Computed values

According to HSE06 hybrid DFT, a (10-11)-oriented B<sub>6</sub>P surface [R-3m] (top layer P, then B, from the bulk band edges) has an electron affinity χ of 3.87 eV.
At the HSE06 hybrid DFT level, the (001) surface plane of monoclinic PrAl3(BO3)4 (outermost layer O, subsurface O and B, from the bulk band edges) (remark: 4f levels left out) shows an electron affinity χ of 1.41 eV.